First-principles data

## pristine Mo(110), surface Mo atom (bonded to 10 Mo, and to Cl of the adsorbate; level with the adsorbate-free surface's top heavy atom; one of 2 alike) beside the adsorbed product of the step HfCl4 → HfCl3* + Cl*, coverage 0.89 per nm²
r2SCAN on r2SCAN+rVV10 geometries results
remark: the product may have lower forms
Bader charge of Mo (ground state): 0.11 e
Bader charge of Mo (with the core hole, counting its charge): -0.31 e